Computed values

With DFT-r2SCAN, we obtain for SrSn2F6 (C2/c) (remark: has imaginary modes; without LO-TO splitting) a top zone-centre optical mode of 468 cm⁻¹.
Calculations on BaLa(BO3)2 (C2/c) with DFT-r2SCAN (remark: without LO-TO splitting) yield a top zone-centre optical mode of 1244 cm⁻¹.